Computed values

Compound & Space group & Case & Theory & Result \\
\hline
HfRhGe & P31m & - & r2SCAN & lattice constant a 6.574 Å; lattice constant c 3.920 Å \\
scheelite-type scandium vanadate & - & niobium atom occupying a vanadium lattice site, 1/8 substitution & r2SCAN & lattice constant a 4.877 Å; lattice constant c 10.60 Å; mean distance from the doped site to its 4 nearest neighbours 1.864 Å; change in volume per atom 0.857 % \\